We ran rev-vdW-DF2 on the reaction Mo(cyclo[CCHCHCHCH])(Cp)* → Mo(Cp)* + cyclo[CCHCHCHCH]* on Mo/N-terminated β-Mo2N(001) (remark: the saddle has no imaginary mode on a rigid slab; the barrier may be too low, as DFT didn't follow the whole path; the barrier may be far too high, as the path may not begin at the reactant's lowest pose) and found that its Mo-C distance in the transition state (breaking bond) is 3.47 Å, its net Bader charge on the adsorbate in the transition state is -0.81 e and its zero-point correction to the forward barrier is 0.06 eV.

When In-site-doped In2O3 (Ia-3) with [La]/([La] + [In]) = 1.56% (4.8×10²⁰ cm⁻³) (periodically repeated neutral dopants, site with 6 O neighbors and point symmetry 2, r2SCAN lattice constants of the pristine host, no SOC) is calculated with r2SCAN (remark: the same calculation in HSE06 missed its lab check; another form is close in energy, and other methods may prefer it), the calculated change in the band gap on doping (between the host-like band edges) is 0.068 eV.

We ran BEEF-vdW on rev-vdW-DF2 geometries on an ordered monolayer of the carboxylic acid C5H10O2 (R-COOH → RCOO* + H*, R = butyl, H* on a surface anion) on rutile SnO2, clean (110) surface (2-molecule cell, 4.66 molecules/nm²) (remark: not checked against measurements; sensitive to the slab's thickness; not every molecule is bonded to the surface; protons moved, so the layer isn't quite the equation's product) and found that its reaction energy per molecule (from the uncoated surface and the gas, negative if favourable) is -1.76 eV.

When migration of Cl atoms through the bulk rhodium lattice is calculated with rev-vdW-DF2 (remark: the same calculation in r2SCAN missed its lab check), the energy of the substitutional Cl above the most stable state of Cl there is 0.00 eV and the energy of the pair of substitutional Cl and a vacancy on Rh sites above the most stable state of Cl there is 0.68 eV.

We ran HSE06 on O interstitial near the amorphous Al2O3/amorphous InGaZn4O7 interface (depth of 5.1 Å in amorphous Al2O3 from interface 1, 3 Al neighbor(s) in charge state 0, 3 Al neighbor(s) in charge state -2) (remark: one site in one model; the defect moves or rebonds away from this site) and found that its net spin moment (charge state 0) is 0.00 μB, its length of the O atom's shortest bond, to Al (charge state 0) is 1.747 Å and its intrinsic atomic orbital (IAO) charge of the O atom (charge state 0) is -0.89 e.

We ran r2SCAN+rVV10 on a short-circuited TaN(111)/Al0.86B0.14N(0001)/TaN(111) capacitor with a wurtzite film and Ta-terminated electrodes (t = 8 cation layers, cation-ordered alloy (minority species in zigzag chains), TaN (B1) strained to lattice-match the film, monodomain state) (remark: the same calculation in HSE06 missed its lab check; an interface reacted) and found that its electron barrier (interface that the polarization points away from) is 2.18 eV, its electron barrier (interface that the polarization points toward) is 2.27 eV, its hole barrier (interface that the polarization points away from) is 2.93 eV and its hole barrier (interface that the polarization points toward) is 2.84 eV.

We ran B3LYP-D4/C-PCM with no outer waters on [Te(H3SiO4)(OH)3] in water (seesaw, singlet, ligand bound by 1 O, protonated at O ×3; ligand, in any protonation state: silicate) and found that its bond length from Te to the ligand's O is 2.105 Å, its shortest bond length from Te to hydroxide is 1.961 Å and its longest bond length from Te to hydroxide is 2.036 Å.

When the etch step (*Ge)2(*GeH)Ge(OH) + H2O(g) → (*Ge)(*GeH)Ge(OH)2 + *GeH (H2O breaking the Ge-Ge back bond) on Ge(100)-(2×1):H with one H per dimer atom (simulation cell of 1.28 nm²) is calculated with HSE06-D3(BJ)//r2SCAN+rVV10 (remark: r2SCAN+rVV10 missed its lab check on barriers), the activation barrier (from the adsorbed state) is 1.80 eV, the transition-state energy (relative to the separated reactants) is 1.34 eV and the reverse barrier is 0.78 eV.

We ran r2SCAN+rVV10 on an α-In2Se3-type single layer of AlGaS2Se whose five atomic planes run S, Al, Se, Ga, S from the bottom up (polar form: 4-fold metal down, uniform switching, fixed cell, starting 4-fold down and 6-fold up, s = path length over all atoms) (remark: not checked against measurements) and found that its electrostatic potential step at s = 4.58 Å (vacuum above minus below) is 1.83 V.

We ran rev-vdW-DF2 on SiHOC(CF3)(CHC(CF3)(O))* → hfac* + SiH* on Ir(100) (hfac: hexafluoroacetylacetonate) and found that its O-Si distance in the transition state (breaking bond) is 1.81 Å, its magnitude of the transition state's imaginary frequency (rigid slab) is 100 cm-1, its net Bader charge on the adsorbate in the transition state is -0.01 e and its zero-point correction to the forward barrier is -0.04 eV.

We ran binary-encounter-Bethe (BEB) theory on Hartree-Fock orbitals with an ωB97M-V threshold on gaseous TeH(OtBu) (name: (tert-butoxo)hydridotellurium) (remark: not checked against measurements) and found that its total electron-impact ionization cross section at 10 eV is 0.534 Å², its total electron-impact ionization cross section at 12 eV is 1.19 Å², its total electron-impact ionization cross section at 15 eV is 2.76 Å², its total electron-impact ionization cross section at 20 eV is 6.42 Å², its total electron-impact ionization cross section at 30 eV is 11.8 Å² and its total electron-impact ionization cross section at 50 eV is 16.1 Å².

When a Re interstitial defect (Re_i) in diamond cubic Si (No. 227) (charge 0, spin 1/2, about D2 symmetry, nucleus: Si with 4 Si at 2.35 to 2.39 Å and 1 Re at 2.72 Å, 2.72 Å from the atom with the most spin, mean of 2 alike, the lower in axial coupling's size of 2 such) is calculated with HSE06 (remark: rough, as it's sensitive to the k-mesh; the isotropic part lacks core polarization), the isotropic ²⁹Si hyperfine coupling a is 13.0 MHz and the axial ²⁹Si hyperfine coupling b (A∥ = a + 2b) is -0.65 MHz.

We ran DD-r2SCAN on Ca on Al's site next to a vacancy of N in wurtzite AlN (P63mc) (in its lowest form at each charge) (remark: not checked against measurements) and found that its relaxation volume (charge +1, Fermi level at the valence band top) is 11.1 Å³, its relaxation volume (charge +1, Fermi level at the conduction band bottom) is 18.1 Å³, its slope of the formation energy with tensile biaxial strain in the (001) plane (charge +1, Fermi level at the valence band top) is -206 meV/%, its slope of the formation energy with tensile strain under uniaxial stress along [100] (charge +1, Fermi level at the valence band top, minimum over orientations) is -85 meV/% and its slope of the formation energy with tensile strain under uniaxial stress along [100] (charge +1, Fermi level at the valence band top, maximum over orientations) is -50 meV/%.

When the etch step *TiF2 + *O + HF(g) + H2O(g) → *TiF2-F + *O-H + H2O(g) (HF splitting its H-F bond over TiF2 and O, with H2O as the proton's relay) on F-terminated rutile TiO2(110) with terminal and bridging fluorine densities of 5.2 and 5.2 nm⁻², respectively (site with one Ti initially coordinated to four O (1.86, 1.90, 1.90, 2.02 Å) and two F (1.97, 1.97 Å), 1.15 nm² surface cell) is calculated with rev-vdW-DF2//r2SCAN+rVV10 (remark: not checked against measurements; a better way to the gas may need less; sensitive to the slab's thickness; the product is barely a minimum; the surface is metastable, as it has a lower form), the desorption energy of the gaseous product is 0.58 eV.

We ran PBEsol on r2SCAN geometries on the S knock-on in MoS2 (2H phase, Mo coordination 3, 150 atoms, 0 K, r2SCAN+rVV10 a and c, Miller-Bravais recoil direction [-1 0.04 0.96 0.42], 4° from the nearest bond, impact parameter 0.2 Å relative to the Mo atom 2.4 Å ahead, one trajectory, recoil energy 24.8 eV) (remark: not checked against measurements) and found that its energy stored in the relaxed damage is 5.59 eV.

We ran ωB97M-V/SMD//B3LYP-D4 with no outer waters on [Cr(C2H4NO2)2(H2O)2]+ in water (octahedral, quartet, ligand bound by 2 amine N and 2 carboxyl O; ligand, in any protonation state: glycinate) and found that its HOMO energy is -10.428 eV, its LUMO energy (may be a diffuse state) is 0.478 eV, its continuum solvation energy is -456.7 kJ/mol and its dipole moment (about the center of mass) is 22.37 D.

We ran r2SCAN ΔSCF on r2SCAN+rVV10 geometries on a surface O atom (bonded to 2 Hf, and to C of the adsorbate; 0.1 Å below the adsorbate-free surface's top heavy atom) beside intact adsorbed hexafluoroacetylacetone (enol) on fluorinated m-HfO2(001) with 7.6 bridging F/nm² (surface coverage 0.95 nm⁻²) (remark: its lab check passed, but had no case like this; one of several forms of this termination; the surface is metastable, as it has a lower form; at best metastable, as a reacted form is lower) and found that its core-level O 1s binding energy (from the vacuum level of the adsorbate-free surface, calibrated to one measured line) is 537.96 eV, its core-level O 1s binding-energy shift (relative to the substrate's own line) is 1.52 eV, its initial-state part of the O 1s shift (relative to the substrate's own line) is 1.00 eV and its final-state (screening) part of the O 1s shift (relative to the substrate's own line) is 0.52 eV.

When an N vacancy (charge 0; spin moment 1 μB; 3.7 Å into the amorphous Si3N4 from the interface at the N face (000-1) of Al0.25Ga0.75N; nearest its centre are Si at 1.1 Å, Si at 2.2 Å and Si at 2.3 Å) in a stack of Si3N4/Al0.25Ga0.75N (polar faces) is calculated with PBEsol on HSE06 geometries (remark: atoms' shifts narrowly missed their lab check; one small model of the interface; the carrier is trapped on other atoms nearby), the initial-state N 1s binding-energy shift caused by the defect (one atom 3.4 Å from the defect's centre) is -0.50 eV, the initial-state N 1s binding-energy shift caused by the defect (one atom 3.5 Å from the defect's centre, the lower in value of 2 sorts there) is -0.46 eV, the initial-state N 1s binding-energy shift caused by the defect (one atom 3.5 Å from the defect's centre, the higher in value of 2 sorts there) is -0.22 eV and the initial-state Si 2p binding-energy shift caused by the defect (one atom 3.6 Å from the defect's centre) is -0.21 eV.

We ran r2SCAN with semicore states on the 7 In atoms in a-InGaZnO (In:Ga:Zn = 1:3:6) (pristine structure from quench run 5) (remark: such values missed their lab check, which had only other elements; a learned potential made the glass) and found that its mean size of the quadrupole coupling C_Q of ¹¹⁵In (over all) is 223 MHz, its mean size of the quadrupole coupling C_Q of ¹¹⁵In (over the 3 bonded to 5 O) is 228 MHz and its mean size of the quadrupole coupling C_Q of ¹¹⁵In (over the 4 bonded to 6 O) is 219 MHz.

When free-standing hexagonal BN monolayer with one N atom replaced by Mo is calculated with rev-vdW-DF2 (remark: such values missed their lab check), the transition level above valence band (+1/0) is 0.20 eV, the transition level relative to the vacuum level (+1/0) is -5.78 eV, the transition level above valence band (0/-1) is 3.34 eV and the transition level relative to the vacuum level (0/-1) is -2.63 eV.

When the recoil ejection of MgF3 from the surface of fluorinated MgO(111), with 13.1 bridging F per nm² (outward normal recoil on the MgF3 moiety as a whole, bridging ligands shared with neighbours included, surface coordination 3 Mg-O/6 F-Mg, Mg 0.96 Å down from the highest atom, 0.91 nm² surface cell, 0 K) is calculated with r2SCAN (remark: not checked against measurements), the frozen-atom removal energy (to take neutral MgF3 far away with every atom frozen) is 15.04 eV.

When the reaction Ru(CH3NC(CH3)NCH2)(Me-amd)* → Ru(Me-amd)* + CH3NC(CH3)NCH2* on Al/Ru-terminated RuAl(110) (Me-amd: N,N'-dimethylacetamidinate) is calculated with rev-vdW-DF2 (remark: the barrier may be too low, as DFT didn't follow the whole path; the barrier may be far too high, as the path may not begin at the reactant's lowest pose), the Ru-N distance in the transition state (breaking bond) is 3.08 Å, the magnitude of the transition state's imaginary frequency (rigid slab) is 50 cm-1, the net Bader charge on the adsorbate in the transition state is -1.61 e and the zero-point correction to the forward barrier is -0.05 eV.

We ran r2SCAN on HSE06 geometries on Al on Si's site next to Ti on Hf's site in HfSiO4 (I41/amd) (charge +1, spin 1, about C1 symmetry, nucleus: O with 1 Si at 1.65 Å, 1 Hf at 2.18 Å and 1 Ti at 2.29 Å, 4.03 Å from the atom with the most spin) and found that its net spin on the atom (in its Voronoi cell) is 0.328 electrons.

When an O atom (bonded to 3 Ga; 3.61 Å from the defect) at an O vacancy holding one H (charge +1; as H on metal; the missing O was bonded to 3 Ga; nearest metals Ga at 1.9 Å, Ga at 2.2 Å, Ga at 2.6 Å, Ga at 2.7 Å and Ga at 2.9 Å) in Ga2O3 (amorphous) is calculated with r2SCAN (remark: such values missed their lab check; a learned potential made the glass), the quadrupole coupling C_Q of ¹⁷O is 4.68 MHz and the field-gradient asymmetry η is 0.20.

When an O atom (neighbours Zn at 1.94 Å (which has 4 O), In at 2.17 Å (5 O), In at 2.23 Å (6 O), In at 2.29 Å (6 O)) in a-InGaZnO (In:Ga:Zn = 2:2:1) (defect-free, melt-quenched sample 1, broadened by 1 eV, energy scale aligned to the experimental peak of ZnO) is calculated with r2SCAN with half a core hole (remark: not checked against measurements; a learned potential made the glass), the peak cross-section of the O K-edge absorption (1st of 4 peaks) is 0.87 Mb, the peak cross-section of the O K-edge absorption (2nd of 4 peaks) is 0.90 Mb, the peak cross-section of the O K-edge absorption (3rd of 4 peaks) is 0.87 Mb and the peak cross-section of the O K-edge absorption (4th of 4 peaks) is 1.11 Mb.

We ran r2SCAN+rVV10 on the reaction In(CH3)2* → InCH3* + CH3(g) (desorption of a radical) at a surface As atom on otherwise bare GaAs(110) (A = 1.35 nm² per surface cell) (remark: not checked against measurements) and found that its desorption energy is 2.10 eV.

When a bilayer of ZrSSe (S-Zr-Se from the bottom) on GaSe midway between AbbA BcA and AbbA CaB stacking (bottom-up stacking notation, uppercase anions, strained into a commensurate 1×1 cell) is calculated with LDA (remark: not checked against measurements), the energy relative to AbbA BcA stacking is 23.04 meV per unit cell, the interlayer spacing between the facing atomic planes is 3.080 Å and the electrostatic potential step (vacuum above minus below) is -146.9 mV.

We ran LAK on r2SCAN geometries on an O atom (bonded to 3 Ga at 1.85 to 2.01 Å) in amorphous Ga-Zn-O with Ga:Zn = 5:1 (pristine structure from quench run 8) (remark: such values missed their lab check; a learned potential made the glass) and found that its quadrupole coupling C_Q of ¹⁷O is 5.21 MHz.

When the band of the antisymmetric C-H stretch of CH2 bonded to two C (2 modes per cell) at the reacting site after the step O-H* + Ir(MeCp)(chd) → O-Ir(chd)* + MeCpH (chd = 1,3-cyclohexadiene) on alpha-cristobalite SiO2 (101) surface carrying 4.9 × 10¹⁴ single silanols/cm² (in-plane cell area of 1.6 nm²) is calculated with rev-vdW-DF2 (remark: such values missed their lab check in r2SCAN+rVV10; the product may have lower forms), the harmonic wavenumber (intensity-weighted mean) is 2986 cm-1.

We ran r2SCAN+rVV10//rev-vdW-DF2 on the reaction SiH3Cl* → SiH3* + Cl* on Si-terminated MnP-type RhSi(011) (axes b < a < c) precovered with 4.4 CH2CHCH2 per nm² (1.58 nm² cell) (remark: the same calculation in rev-vdW-DF2 missed its lab check on clean surfaces' barriers; an adsorbed state may be short-lived; the layer rearranges into a higher form than its reference, and a lower one may exist; the path may rise further; only an estimate, as no saddle converged) and found that its activation barrier from the adsorbed reactant is 1.30 eV.

We ran optB86b-vdW on r2SCAN geometries on vacancy-assisted Sb migration in Al3Ru2 (No. 139) (substitutional on the Al site, paired with V_Al) (remark: not checked against measurements; an upper bound; activation energies built on it missed their lab check) and found that its migration barrier (within the (001) plane) is 1.58 eV, its upper bound on the migration barrier (in all three dimensions) is 3.78 eV and its top of the highest hop in which the guest moves (above the lowest guest-vacancy pair) is 1.32 eV.

We ran r2SCAN with semicore states on an O atom (bonded to 1 Ga and 3 Zn at 1.90 to 2.08 Å) in amorphous Ga-Zn-O with Ga:Zn = 1:1 (pristine structure from quench run 4) (remark: such values missed their lab check; a learned potential made the glass) and found that its quadrupole coupling C_Q of ¹⁷O is 1.70 MHz.